Computed values

| Compound | Space group | Method | Result |
|---|---|---|---|
| GeTaTi | No. 139 | SevenNet-0 (machine-learned potential) | shear modulus (Hill average) 46.62 GPa; Young's modulus (Hill average) 127.6 GPa; elastic constant C11 189.8 GPa; elastic constant C12 144.1 GPa; elastic constant C13 123.6 GPa; elastic constant C33 314.5 GPa |
| Ba4BiNiO8 | No. 65 | AM05 | density of states within about 0.4 eV of the Fermi level 0.346 states/eV per atom |